Calculated properties

| Formula | Symmetry | Functional | DFT+SOC formation energy [eV atom⁻¹] | Fermi-level DOS including spin-orbit effects [per eV per atom] |
|---|---|---|---|---|
| Li3CmAs2 | P-3m1, No. 164 | r2SCAN meta-GGA | -1.093 | 0.014 |